Calculated properties

Ni [Fm-3m, no. 225], bromine at an interstitial site, ferromagnetic host, exposed to HBr and H2 at 1 bar each, provided no compound precipitates by r2SCAN on rescaled RPBE geometries (remark: not checked against measurements; the small cell strains the interstitial, raising its energy; this functional tends to overestimate metals' moments) → log10 of the bromine solubility (atoms per host atom) at 100 °C -105.2, log10 of the bromine solubility (atoms per host atom) at 400 °C -60.4, log10 of the bromine solubility (atoms per host atom) at 800 °C -39.5
Ta4N3 [I4/mmm], Rh migration by the interstitial mechanism, vacancy-ordered rock-salt structure by RPBE on r2SCAN geometries (remark: not checked against measurements) → migration energy in the (001) plane 2.93 eV, upper bound on the migration barrier for three-dimensional diffusion 3.91 eV, formation energy of the highest transition state for Rh migration, referenced to bulk Rh 7.35 eV